Calculated properties

Compound, System, Method, Remark, Result
bare Ru(0001), "reaction PhPO3H2 → C6H6O3P* + H* (by C-H scission; PhPO3H2 = phenylphosphonic acid), 1.01 nm² cell, gas at 10 Pa", transition-state theory on rev-vdW-DF2//r2SCAN+rVV10, this method missed its lab check on sticking probabilities; assumes that the H is carried off; with estimated vibrations, "log10 of the net rate per site in s⁻¹, ignoring competing reactions (150 °C) 4.2; log10 of the net rate per site in s⁻¹, ignoring competing reactions (250 °C) 4.3; log10 of the net rate per site in s⁻¹, ignoring competing reactions (350 °C) 4.2; log10 of the net rate per site in s⁻¹, ignoring competing reactions (450 °C) 4.2"
amorphous Al₂O₃ with 7.2 OH/nm², "reaction O-H* + Mo(PhEt)2 → O-Mo(PhEt)(PhEt·H)* (Mo(PhEt)2 = bis(ethylbenzene)molybdenum) at a full inhibitor layer of butylphosphonic acid (bound by BuPO3H2 + OH* → PC4H10O3* + H2O; 5.4 per nm²), 1.11 nm² supercell, gas pressure 10 Pa", transition-state theory on r2SCAN+rVV10, "not checked against measurements; a surface atom is drawn up, over an unknown barrier; crowded by its periodic images; from a constrained structure, not a true saddle; one patch of a glass that a learned potential made; the final products' energy is unknown; the reference layer relaxed to a lower form; the slab has a lower form; with estimated vibrations", "log10 of the net rate per site in s⁻¹, ignoring competing reactions (150 °C) -185.1; log10 of the net rate per site in s⁻¹, ignoring competing reactions (250 °C) -150.2; log10 of the net rate per site in s⁻¹, ignoring competing reactions (350 °C) -126.5"
amorphous SiO₂ with 4.1 OH/nm², "reaction O-H* + Hf(NMe2)4 → O-Hf(NMe2)3* + HNMe2 (Hf(NMe2)4 = tetrakis(dimethylamido)hafnium) at a full inhibitor layer of 1,2,4-triazole (bound by triazole + OH* → C2H2N3* + H2O; 3.4 per nm²), 1.45 nm² supercell, gas pressure 10 Pa", transition-state theory on HSE06-D3(BJ)//r2SCAN+rVV10, not checked against measurements; a higher saddle may lie on the way; an unconfirmed saddle; one patch of a glass that a learned potential made; other bonds change too; the slab has a lower form; with estimated vibrations, "log10 of the net rate per site in s⁻¹, ignoring competing reactions (150 °C) -6.4; log10 of the net rate per site in s⁻¹, ignoring competing reactions (250 °C) -6.2; log10 of the net rate per site in s⁻¹, ignoring competing reactions (350 °C) -5.9"
"NH₂/NH-terminated amorphous Si₃N₄ (4.3 NH₂/nm², 4.3 NH/nm²)", "reaction Ru(tmm)(CO)3 → Ru(tmm)(CO)2* + CO (Ru(tmm)(CO)3 = tricarbonyl(trimethylenemethane)ruthenium) at a full inhibitor layer of butylamine (bound by BuNH2 → C4H11N*; 1.7 per nm²), 1.16 nm² supercell, gas pressure 10 Pa", transition-state theory on optB88-vdW//r2SCAN+rVV10, not checked against measurements; an unconfirmed saddle; its edge-sharing tetrahedra may be unusually reactive; one patch of a glass that a learned potential made; the reference layer relaxed to a lower form; the slab has a lower form; with estimated vibrations, "log10 of the net rate per site in s⁻¹, ignoring competing reactions (150 °C) -11.0; log10 of the net rate per site in s⁻¹, ignoring competing reactions (250 °C) -8.9; log10 of the net rate per site in s⁻¹, ignoring competing reactions (350 °C) -7.5"
amorphous HfO₂ with 6.7 OH/nm², "reaction [C6H5N]H* + HfCp(NMe2)3 → [C6H5N]Hf(C5H5)(NMe2)2* + HNMe2 (HfCp(NMe2)3 = (cyclopentadienyl)tris(dimethylamido)hafnium) at a full inhibitor layer of aniline (bound by aniline + OH* → C6H6N* + H2O; 4.2 per nm²), less one molecule per cell,, 1.19 nm² supercell, gas pressure 10 Pa", transition-state theory on HSE06-D3(BJ)//r2SCAN+rVV10, not checked against measurements; an unconfirmed saddle; one patch of a glass that a learned potential made; the separated products may be too high; with estimated vibrations, "log10 of the net rate per site in s⁻¹, ignoring competing reactions (150 °C) -18.5; log10 of the net rate per site in s⁻¹, ignoring competing reactions (250 °C) -16.4; log10 of the net rate per site in s⁻¹, ignoring competing reactions (350 °C) -14.9"
bare (110) face of tungsten, "reaction [C4H3N]H* + HfCl4 → [C4H3N]HfCl3* + HCl at a full inhibitor layer of pyrrole (bound by pyrrole → C4H4N* + ½ H2; 4.7 per nm²), 1.48 nm² supercell, gas pressure 10 Pa", transition-state theory on r2SCAN+rVV10, not checked against measurements; with estimated vibrations, "log10 of the net rate per site in s⁻¹, ignoring competing reactions (150 °C) -5.9; log10 of the net rate per site in s⁻¹, ignoring competing reactions (250 °C) -5.0; log10 of the net rate per site in s⁻¹, ignoring competing reactions (350 °C) -4.4"
amorphous MoO3 with 4.1 OH per nm² (a model of molybdenum's native oxide), "reaction MoCl5 → MoCl4* + Cl* at a full inhibitor layer of 3-hexyne (bound by hexyne + H* → C6H11*; 2.7 per nm²), 1.46 nm² cell, gas at 10 Pa", transition-state theory on HSE06-D3(BJ)//r2SCAN+rVV10, "not checked against measurements; a product has no bond to the surface, and might desorb; a surface atom is drawn up, over an unknown barrier; an unconfirmed saddle; its electronic state is in doubt; may be too low, as electrons probably enter the slab's coarsely sampled conduction band; one patch of a glass that a learned potential made; the product can fall back, so it assumes a further step that takes 1 s; with estimated vibrations", "log10 of the net rate per site in s⁻¹, ignoring competing reactions (250 °C) -0.9; log10 of the net rate per site in s⁻¹, ignoring competing reactions (400 °C) -3.9; log10 of the net rate per site in s⁻¹, ignoring competing reactions (550 °C) -5.8"
bare TiN(100), "reaction Mo(NtBu)2(NMe2)2 → Mo(NtBu)2(NMe2)* + NMe2* (Mo(NtBu)2(NMe2)2 = bis(tert-butylimido)bis(dimethylamido)molybdenum) at a full inhibitor layer of 3-hexyne (bound by hexyne → C6H9* + ½ H2; 2.8 per nm²), 1.78 nm² cell, gas at 10 Pa", transition-state theory on optB88-vdW//r2SCAN+rVV10, "not checked against measurements; a product has no bond to the surface, and might desorb; an unconfirmed saddle; its electronic state is in doubt; other bonds change too; the inhibitors move aside, over an unknown barrier; the product can fall back, so it assumes a further step that takes 1 s; with estimated vibrations", "log10 of the net rate per site in s⁻¹, ignoring competing reactions (150 °C) -23.6; log10 of the net rate per site in s⁻¹, ignoring competing reactions (250 °C) -21.0; log10 of the net rate per site in s⁻¹, ignoring competing reactions (350 °C) -20.6"
amorphous Ta2O5 with 4.7 OH per nm², "reaction O-H* + Hf(NMe2)4 → O-Hf(NMe2)3* + HNMe2 (Hf(NMe2)4 = tetrakis(dimethylamido)hafnium) at a full inhibitor layer of ethanol (bound by EtOH + OH* → C2H5O* + H2O; 4.7 per nm²), less one molecule per cell,, 1.27 nm² cell, gas at 10 Pa", transition-state theory on HSE06-D3(BJ)//r2SCAN+rVV10, not checked against measurements; an upper limit; one patch of a glass that a learned potential made; the slab has a lower form; with estimated vibrations, "log10 of the net rate per site in s⁻¹, ignoring competing reactions (150 °C) 4.1; log10 of the net rate per site in s⁻¹, ignoring competing reactions (250 °C) 4.1; log10 of the net rate per site in s⁻¹, ignoring competing reactions (350 °C) 4.0"
bare (110) face of molybdenum, "reaction C2H5S* + H2 → C2H6S + H* at a full inhibitor layer of diethyl sulfide (bound by Et2S → C2H5S* + C2H5*; 2.6 per nm²), 1.54 nm² supercell, gas pressure 10 Pa", transition-state theory on optB88-vdW//r2SCAN+rVV10, r2SCAN+rVV10 missed its lab check on layers' densities and losses; the loss may only thin the layer; the reference surface relaxed to a lower form; the saddle may be that of another motion, "log10 of the net rate per site in s⁻¹, ignoring competing reactions (150 °C) -17.6; log10 of the net rate per site in s⁻¹, ignoring competing reactions (250 °C) -11.1; log10 of the net rate per site in s⁻¹, ignoring competing reactions (350 °C) -8.0; log10 of the net rate per site in s⁻¹, ignoring competing reactions (450 °C) -6.0"